gaseous HfF4(PH3), name: tetrafluoro(phosphine)hafnium by ωB97X-D3(BJ) => zero-point energy 0.950 eV
non-crystalline GeO₂, reaction Ge-O + H2 → Ge-H + H-O of one molecule with one Ge-O bond, single typical site: bond length 1.75 Å, Ge under attack with 4 O neighbors, departing O with 2 Ge neighbors and a bond angle of 132° by PBE0-D3(BJ) on r²SCAN+rVV10 geometries (remark: not checked against measurements; a learned potential made the glass) => energy of the molecule beside the bond before it reacts (relative to the free gas and the empty glass) -0.10 eV
Cu2O(100) with 5.6 bridging OH per nm² (a model of copper's native oxide), reaction O-H* + WF6 → O-WF5* + HF, 1.43 nm² cell by rev-vdW-DF2//r²SCAN+rVV10 (remark: r2SCAN+rVV10 missed its lab check on barriers) => activation barrier (from the adsorbed state) 0.59 eV, transition-state energy (relative to the separated reactants) 0.13 eV
gaseous Ga(O)H, name: hydridooxogallium by ωB97M-V without VV10//ωB97X-D3(BJ) => dipole moment 4.84 D
alpha-quartz SiO2 (space group P3221), C on O's site next to C on Si's site, charge -1, spin 1/2, about C1 symmetry, nucleus: O with 1 C at 1.41 Å and 1 Si at 1.62 Å, 2.45 Å from the atom with the most spin by hybrid DFT (HSE06) (remark: this charge is never the stable one) => principal ¹⁷O hyperfine value (smallest in size) -19.6 MHz, principal ¹⁷O hyperfine value (middle in size) -19.8 MHz, principal ¹⁷O hyperfine value (largest in size) -31.6 MHz, core-polarization part of the isotropic ¹⁷O hyperfine coupling 2.56 MHz
the reaction CCHO* → CCO* + H* on Mo(321) by r²SCAN+rVV10//rev-vdW-DF2 (remark: not checked against measurements) => reaction energy (each species adsorbed separately) -0.11 eV
clean Ru(0001) surface, intact adsorbed BuSH, θ = 0.99 nm⁻² by r²SCAN on r²SCAN+rVV10 geometries (remark: at best metastable, as a reacted form is lower) => work function with the adsorbate 3.94 eV
positively charged hydrogen interstitial bound to N at the 180° domain wall on the (101̄0) plane of wurtzite AlN, IDB* zigzag inversion boundary, net charge +1 on the defect, defect density on the wall 1 per 185 Å² by HSE06 on r²SCAN+rVV10 geometries (remark: not checked against measurements; uncorrected for its images' field, which can attract the wall) => binding energy to the wall (positive if they attract) 0.541 eV, size of its energy difference between the two domains 0.000 eV
bare cubic TaN(100), distorted versus amorphous Si3N4 with 4.3 NH2 and 4.3 NH per nm², initial uptake of MoF6 with no inhibitor, precursor at 10 Pa by transition-state theory on optB88-vdW//r²SCAN+rVV10 (no better than guessing on published processes) (remark: r2SCAN+rVV10 missed its lab check on sticking probabilities; first steps on ideal surfaces, not a film's selectivity; one patch of a glass that a learned potential made; the limits are for a further step that takes 1 s or no time; the slab has a lower form; this approach missed its lab check on selectivity; uptake on TaN(100) may be too high) => lower limit of log10 of the uptake rate on TaN(100) over that on Si3N4 (550 °C) 1.4, upper limit of log10 of the uptake rate on TaN(100) over that on Si3N4 (550 °C) 2.4
H-covered Ge(001)-2×1, reaction H* + H* → H2(g) (recombinative desorption) with one atom from each of two neighbouring top atoms that aren't dimerised (GeH-H and GeH-H), 2.56 nm² cell by transition-state theory on r²SCAN+rVV10 (remark: this method missed its lab check on barriers; a lower path may exist) => log10 of the rate constant of crossing the barrier in s⁻¹ (300 °C) -2.5, log10 of the rate constant of crossing the barrier in s⁻¹ (400 °C) 0.2, log10 of the rate constant of crossing the barrier in s⁻¹ (500 °C) 2.2
amorphous InGaZnO4 (cooled at 3 K/ps) by hybrid DFT (HSE06) (remark: a learned potential made the glass) => share of the lowest empty state on In 23 %, share of the lowest empty state on Ga 12 %, share of the lowest empty state on Zn 14 %, share of the lowest empty state on O 51 %
zincblende gallium arsenide (space group F4̄3m, #216), Alᵢ migration, path: the lowest for long-range travel, charge +1 by DFT (r2SCAN) (remark: a rival form or path lies close; this method missed its lab check) => lowest principal value of the saddle's elastic dipole less the ground state's orientation average (positive if it expands the crystal) -1.2 eV, middle principal value of the saddle's elastic dipole less the ground state's orientation average (positive if it expands the crystal) -1.2 eV, highest principal value of the saddle's elastic dipole less the ground state's orientation average (positive if it expands the crystal) 9.0 eV
benzene adsorbed on bare θ-TaN(0001), ending in Ta, coverage 1.12 per nm², intact by vdW-DF2 (remark: the same calculation in r2SCAN+rVV10 missed its lab check; the surface is metastable, as it has a lower form) => adsorption energy (negative if bound) -0.43 eV
gas-phase dissociative electron attachment e⁻ + GaMe2(NHtBu) → GaMe2 + NHtBu⁻ by ωB97M-V//ωB97X-D3(BJ) (remark: not checked against measurements) => thermochemical threshold energy at 0 K 2.96 eV
initially bare Ir(111), after adsorbing 3.9 Cl per nm², reaction 1/2 Cl2(g) → Cl(surface), 0.76 nm² cell by r²SCAN+rVV10 (remark: this method missed its lab check) => mean reaction energy (from zero up to this coverage) -1.99 eV, mean reaction energy (from 1.3 per nm² up to this coverage) -1.96 eV
the product complex of the gas-phase ligand exchange IrF6 + SiH2Cl2 → IrHF5 + SiHCl2F, quartet by ωB97M-V//ωB97X-D3(BJ) (remark: not checked against measurements; strong spin-orbit coupling is left out) => enthalpy at 298 K relative to the separated reactants -168.6 kJ/mol
a-MoO₃ surface (4.1 OH nm⁻²) representing the native oxide of molybdenum, MoO2Cl2 adsorbed on a full inhibitor layer of butanethiol (bound by BuSH + OH* → C4H9S* + H2O; 4.1 per nm²), less one molecule per cell,, 1.46 nm² surface unit cell by transition-state theory on optB88-vdW//r²SCAN+rVV10 (remark: not checked against measurements; one patch of a glass that a learned potential made; with estimated vibrations) => Arrhenius activation energy of molecular desorption (400 °C) 0.99 eV, log10 of the rate constant of molecular desorption in s⁻¹ (250 °C) 7.5, log10 of the rate constant of molecular desorption in s⁻¹ (400 °C) 9.7, log10 of the rate constant of molecular desorption in s⁻¹ (550 °C) 11.0
diamond cubic silicon, Pt-C pair (PtSi–CSi), charge -1, spin 1/2, about Cs symmetry, nucleus: Si with 4 Si at 2.35 to 2.37 Å, 5.96 Å from the atom with the most spin, mean of 2 alike by PBEsol on HSE06 geometries => net spin on the atom (in its Voronoi cell) 0.015 electrons
bare α-Al2O3(0001), P atom (bonded to 3 H, and to Al of the surface) of intact adsorbed PH3, coverage 0.73 per nm² by r²SCAN+rVV10 => bond length P-H 1.41 Å, bond length P-Al (to the surface) 2.47 Å, height above the adsorbate-free surface's top heavy atom 2.7 Å
gas-phase reaction Ta(iBu)F4 → TaHF4 + Me2C=CH2 by r²SCAN-D4//PBE0-D3(BJ) (remark: not checked against measurements) => reaction enthalpy at 298 K 125.9 kJ/mol
Heusler ScNi₂In, after r2SCAN structural relaxation by LAK + Boltzmann transport with a constant mean free path (remark: the same calculation in r2SCAN missed its lab check) => apparent carrier density from the size of the mean Hall coefficient at 295 K 5.53 ×10²² cm⁻³, Hall mobility at 295 K per nm of mean free path 1.22 cm²/(V s)
aqueous conversion of [Cu(C6H5N3)(H2O)2]⁺ (distorted T-shaped, singlet, ligand bound by 1 ring N, protonated at ring N) to [Cu(C6H5N3)(H2O)]⁺ (linear, singlet, ligand bound by 1 ring N, protonated at ring N), balanced by liquid water; ligand, in any protonation state: benzotriazole by ωB97M-V/SMD//B3LYP-D4 with no outer waters (remark: not checked against measurements) => standard Gibbs energy change at 25 °C 2.3 kJ/mol
ZnO (P63mc) with Nb on 2.08% of the Zn sites (8.8×10²⁰ cm⁻³), periodic array of neutral dopants, at the undoped r2SCAN lattice, site symmetry m, no spin-orbit coupling by DFT (r2SCAN) (remark: the same calculation in HSE06 missed its lab check; another form is close in energy, and other methods may prefer it) => calculated change in the band gap on doping (between the host-like band edges) -0.025 eV
electron-impact ion-pair formation from gas-phase S(OH) giving S⁺ + OH⁻ by PBE0-D3(BJ)//ωB97X-D3(BJ) (remark: not checked against measurements) => thermochemical threshold energy at 0 K 12.13 eV